DFT results

At the RPBE level, a Ga dangling bond (back-bonds to two As and one O) near Al2O3 on In0.5Ga0.5As(001) with a cation-terminated surface (0.5 Å into the In0.5Ga0.5As from interface 1, the upper cation-terminated (001) face of In0.5Ga0.5As against Al2O3, total charge 0, reaction: Ga• + HF → Ga-F + H) (remark: one path at one site in one model; the released atom ends up bonded, not free; an end point may not be fully relaxed; the path dips below its start; the reactants have a lower arrangement; not checked against measurements) shows an E_IS relative to neutral DB + HF(g) of 0.00 eV.
According to DFT-r2SCAN, a Si dangling bond (backed by one Ge, one O and one Si) near the interface of HfO2/SiO2 on Si0.5Ge0.5(001) strained to Si (0.4 Å into the Si0.5Ge0.5 from interface 4, the lower (001) face of Si0.5Ge0.5 against SiO2, total charge 0, reaction: among the atoms of Si• + HF, a step that breaks Hf-F and forms Si-F) (remark: one path at one site in one model; the reactants have a lower arrangement; not checked against measurements) has an E_IS relative to neutral DB + HF(g) of -1.99 eV.